Mo (space group No. 229), random distribution of F on the Mo sublattice, concentration of 3.0 per 100 host sites; r2SCAN on PBEsol geometries (remark: many defects may have changed form on relaxing); Fermi-level DOS per atom 0.55 states/(eV atom)